Computed values

Q: What does r2SCAN meta-GGA give for an O atom (bonded to 2 In and 2 Zn; 3.82 Å from the defect) at interstitial H (charge -1; as a hydroxyl; nearest metals Zn at 2.4 Å, Zn at 2.6 Å, Zn at 2.7 Å, Zn at 2.7 Å and Zn at 2.9 Å) in In-Zn-O in the amorphous phase (In:Zn at. ratio 1:1) (remark: such values missed their lab check; a learned potential made the glass; it may ionize in a larger cell; metals trap two of the electrons, and in HSE06 such forms are almost never as stable as charge +1; includes a lasting rearrangement of the glass)?
A: The C_Q(¹⁷O) is -1.32 MHz and the EFG tensor asymmetry is 0.47.

Task: estimate the HSE06 on r²SCAN geometries result for an O atom (bonded to 1 Ga and 2 Zn; 3.78 Å from the defect) at interstitial H (charge -1; as a hydroxyl; nearest metals Zn at 2.4 Å, Ga at 2.4 Å, Zn at 2.6 Å, Ga at 2.9 Å and Zn at 3.2 Å) in amorphous In-Ga-Zn oxide (In:Ga:Zn = 1:3:6) (remark: such values missed their lab check; a learned potential made the glass; it may ionize in a larger cell; metals trap two of the electrons, and in HSE06 such forms are almost never as stable as charge +1).
Answer: C_Q(¹⁷O) 6.18 MHz